Calculated properties

formula & case & method & remark & result \\
\hline
a free-standing (111) film of 8 cation layers cut from cubic (Fm-3m) HfO2 & bare, held to its symmetry & r2SCAN+rVV10 & not checked against measurements; keeps its phase only while its symmetry is held & E_surf (mean of both faces) 1.3 J m⁻²; excess energy over the monoclinic bulk crystal (space group P21/c) 433.5 meV per cation; E_rel with respect to the lowest minimum located for this film 45 meV per cation; absolute value of the vacuum-level discontinuity across the film 0.00 eV \\
amorphous phase of InGaZnO4 (270 K/ps quench) & Ga atom (bonded to 4 O; 3.46 Å from the defect) at interstitial H (charge -1; as H on metal; nearest metals Zn at 1.7 Å, In at 1.9 Å, Ga at 2.9 Å, In at 3.1 Å and Ga at 3.5 Å) & r2SCAN & not checked against measurements; a learned potential made the glass; usually not the lowest form at this charge; includes a lasting rearrangement of the glass; without the cell's charged background, about 0.2 eV higher per unit of positive charge; with the core hole its sign may differ & initial-state Ga 1s binding energy relative to the average for gallium in the defect-free film -0.09 eV; initial-state gallium 1s core-electron binding energy minus that of the same atom without the defect -0.13 eV \\